Calculated properties

CaZn2SiGe in Cmcm was studied in PET-MAD-S 1.6 (machine-learned potential) (remark: doubtful: the cell and its end members may not have kept one structure), where its mixing energy relative to CaZn₂Si₂ and CaZn₂Ge₂ in the I4/mmm structure equals 3.986 meV per atom.
Within TASK, CdHgTe2 in Pmn21 is found to have a calculated direct band gap of 0.773 eV.